Simulation summary

GGA-PBEsol gives La3Cu2Zn4 (C2/m) an elastic Debye temperature of 223.1 K.
PET-OMat-S (machine-learned potential) gives HfCoIn5 (P4/mmm) a lowest optical phonon at the zone centre (negative if imaginary) of 70.58 cm⁻¹.
LDA gives PdS6Br2 (P-1) (uniaxially strained by -1% along [001]) a theoretical smallest direct gap of 0.826 eV.
mBEEF predicts that Sc4Ni6SnGe3 (Pm) (P = 1.5 GPa) has a density of states within about 0.4 eV of the Fermi level of 0.617 states/eV per atom.
r²SCAN gives In2Ga5N7 (R3m) a density of 6.367 g/cm³, a mean distance to the nearest neighbour of 1.977 Å, a lattice constant a of 3.281 Å, a lattice constant c of 56.76 Å and a mean distance from the N site to its 4 nearest neighbours of 2.017 Å.
GGA-PBEsol predicts that Ni2AuSn4 (R-3m) (+3.6% biaxial strain in the (11-20) plane) has a density of states within about 0.2 eV of the Fermi level of 0.412 states/eV per atom, an energy relative to the unstrained cell of 22.83 meV/atom and a mean in-plane stress, positive in tension of 4.750 GPa.
PBEsol+D3(BJ) gives BaGe2 (P-3m1) a density of states within about 0.2 eV of the Fermi level of 0.182 states/eV per atom and a mean Fermi velocity of 4.609 10⁵ m/s.
HSE06 predicts that Pb2CaNAs (P4/mmm) (remark: doubtful: it includes the strain energy of another functional's geometry) has an energy of formation of -0.02 eV per atom.
GGA-PBEsol predicts that KNaZn3O4 (Cm) (+1.5% biaxial strain parallel to (001)) has a mean electron mass of 0.25 electron masses.
MACE-MPA-0 (machine-learned potential) predicts that Sc2Mn2Ga2C (C2/m) (P = 5 GPa) has a volume of 14.1 Å³ per atom.
GGA-PBEsol predicts that Ba3CaHf2O8 (P-3m1) (remark: doubtful: two programs disagree under PBEsol; without LO-TO splitting) has a top optical phonon of 802 cm⁻¹.
HSE06 gives TiCo2IrSi5 (P3m1) (+1% biaxial strain parallel to (0001)) a theoretical band gap of 0.00 eV.
GGA-PBEsol gives Pb3HgSe4 (P1) (remark: doubtful: the gap is so narrow that the bands may be inverted) a hole mass (harmonic mean over directions) of 0.109 m_e.
HSE06 predicts that BaPbTa2S6 (P4/mmm) has a theoretical band gap of 0.00 eV.
PBEsol+D3(BJ) gives NaSrHgBi (F-43m) (-1.5% biaxial strain in the (001) plane) (remark: doubtful: the gap is so narrow that the bands may be inverted) a hole mass (harmonic mean over directions) of 0.246 m_e.
GGA-PBEsol gives KNaAl2Ge2 (P4mm) (P = 6 GPa) a change in volume of -13.24 %.
PET-OMat-S (machine-learned potential) predicts that ZrTaNi2Si4 (P4mm) has a shear modulus (Hill average) of 88.61 GPa, a Young's modulus (Hill average) of 222.9 GPa, an elastic constant C11 of 249.4 GPa, an elastic constant C12 of 125.2 GPa, an elastic constant C13 of 106.3 GPa and an elastic constant C33 of 213.6 GPa.
PBEsol+SOC predicts that FePd2Au (P4/mmm) (↑↑↓ spin order) has a theoretical band gap of 0.00 eV.
GGA-PBEsol gives Fe3Ni5 (P4/mmm) (P = 6 GPa) a volume of 10.4 Å³ per atom.
HSE06 predicts that BaAg2SiSe2Te2 (Fmm2) has a lattice constant a of 10.16 Å, a lattice constant b of 10.71 Å, a lattice constant c of 8.654 Å, a density of 5.604 g/cm³, a mean distance to the nearest neighbour of 2.606 Å and a shortest distance from Si to its first shell of neighbours of 2.263 Å.
GGA-PBEsol predicts that Hf5ZrO3 (R3) has an energy of formation of -1.79 eV per atom.
PBEsol+DMFT predicts that CoNiPt2 (Pmmm) (Pmmm ordering, 50% unlike pairs) has a largest lasting moment of a d shell in the paramagnet of 1.237 μB, a largest instantaneous moment of a d shell of 1.772 μB and a mass enhancement of the quasiparticles of 2.330.
PBEsol+DMFT predicts that MgCo6As4 (P-6m2) has a largest lasting moment of a d shell in the paramagnet of 0.219 μB, a largest instantaneous moment of a d shell of 1.394 μB and a mass enhancement of the quasiparticles of 1.450.
r2SCAN+rVV10 predicts that Mo4Ru6CoNi (Cm) has a density of states within about 0.4 eV of the Fermi level of 0.987 states/eV per atom.